Computed values

alpha-aluminum(III) oxide, Rhᵢ defect, charge +3, atom: Rh with 6 O at 1.95 to 2.06 Å and 1 Al at 2.25 Å, part of the defect
functional: r2SCAN ΔSCF
remark: such values missed their lab check, which had only other elements
Rh 3d binding energy minus that of rhodium substituting for aluminum in charge state 0: 1.81 eV
initial-state contribution to the Rh 3d core-level shift relative to substitutional Rh on the Al site in charge state 0: 1.90 eV
Rh 3d XPS shift due to final-state effects (referenced to rhodium substituting for aluminum in the 0 charge state): -0.09 eV